Calculated properties

In2IrSm [No. 63] was studied in DFT-r2SCAN, where its Tc for a Coulomb pseudopotential of 0.10 with 4f moments neglected equals 1.1 K and its Tc for a Coulomb pseudopotential of 0.16 with 4f moments neglected equals 0.31 K.